Computed values

Q: What does DFT (r2SCAN) give for the BaAu₃Si (100) surface (#107) (t_film = 9.3 Å)?
A: The mean nearest-neighbor separation is 2.628 angstrom, the geometric slab thickness excluding atomic radii is 7.518 angstrom and the shortest interatomic distance is 2.414 angstrom.

Task: estimate the MACE-MPA-0 (machine-learned potential) result for a neutral Se vacancy (V_{Se}) in WSeTe (#59) (24-atom cell, chemical potentials of the pure elements) (remark: doubtful: it includes the strain energy of another functional's geometry).
Answer: energy of formation 2.45 eV

Task: estimate the DFT (r2SCAN) result for Ti3W2Rh (P4/mmm).
Answer: cell parameter a 3.125 angstrom, c-axis lattice parameter 9.514 angstrom, density 10.98 g/cm^3, mean nearest-neighbor separation 2.717 angstrom and mean separation ⟨d⟩ between tungsten and its 8 closest neighbors 2.724 angstrom

Q: What does SevenNet-0+D3(BJ) (machine-learned potential) give for HfSnS₄ (#11) (remark: without LO-TO splitting)?
A: The highest Γ-point phonon frequency is 324 cm^-1.

Task: estimate the DFT (r2SCAN) result for the HgZn₃S₃Te (112̄0) surface (#156) (t_film = 4.0 Å).
Answer: specific surface energy 0.22 J m-2

Task: estimate the DFT-PBEsol result for a neutral Ti-on-Y antisite defect (Ti_{Y}) in YTiGe (#139) (30-atom cell, chemical potentials of the pure elements).
Answer: energy of formation 0.94 eV

Q: What does hybrid DFT (HSE06) give for Fe substituting for Ru (Fe_{Ru}) in rock-salt RuH (substitution level 1/16)?
A: The substitutional energy is -0.32 eV.

Q: What does DFT (r2SCAN) give for CoTeBr (Pmmn) (remark: doubtful)?
A: The near-Fermi-level density of states (DOS, window half-width ≈ 0.2 eV) is 0.313 states/eV per atom and the near-E_F spin polarization is 0.46 %.

Q: What does MACE-MPA-0 (machine-learned potential) give for HfZr₇Pt₂Cu₂ (#8)?
A: The V/N is 19.7 Å3/atom.

Task: estimate the DFT (LDA) result for a neutral P vacancy in In3AlN2P2 (Amm2) (32-atom cell) (remark: doubtful).
Answer: total magnetic moment per cell 0.000 μB and maximum local spin moment 0.000 μB

Q: What does DFT (LDA) give for the YTlGeBr₆ (112̄0) surface (#149) (t_film = 7.2 Å)?
A: The E_vac − E_VBM is 7.04 eV.

Task: estimate the MS0 result for a neutral Ca vacancy (V_{Ca}) in Ca₂MgGa₃Al₄ (#115) (30 atoms per supercell).
Answer: near-Fermi-level density of states (DOS, window half-width ≈ 0.4 eV) 0.252 states/eV per atom

Task: estimate the TASK result for the TaAuAl (001) surface (#129) (t_film = 8.7 Å).
Answer: near-Fermi-level density of states (DOS, window half-width ≈ 0.2 eV) 0.386 states/eV per atom

Q: What does rev-vdW-DF2 give for Ca₂PdAuAl₂Ge₂ (#6)?
A: The near-Fermi-level density of states (DOS, window half-width ≈ 0.4 eV) is 0.324 states/eV per atom.

Q: What does DFT (r2SCAN) give for Mn substituting for Pd in PdIn (Pm-3m) (1 in 16)?
A: The near-Fermi-level density of states (DOS, window half-width ≈ 0.4 eV) is 0.357 states/eV per atom, the near-E_F spin polarization is -10.92 % and the maximum local spin moment is 4.024 μB.

Task: estimate the DFT (r2SCAN) result for a neutral P vacancy (V_{P}) in CsZn₄P₂As (#123) (32 atoms per supercell).
Answer: maximum local spin moment 0.070 μB